First-principles data

At the PET-OMat-S (machine-learned potential) level, InMgRh₂ (P4/mmm, tetragonal) shows a bulk modulus of 129 GPa.
At the mBEEF level, BaAuSi3 (I4mm) shows an electronic DOS in a window of about ±0.2 eV centered on the Fermi energy of 0.222 states/eV per atom.
At the DFT-PBEsol level, WFeF₆ (Fm-3m, cubic) shows a volume per atom of 16 Å³ per atom.
According to DFT-PBEsol, Na2K3Br5 (C2/m) (on the lattice of Na2Tl3Br5) (remark: without LO-TO splitting) has a highest-frequency Γ mode without LO–TO splitting of 150 cm⁻¹.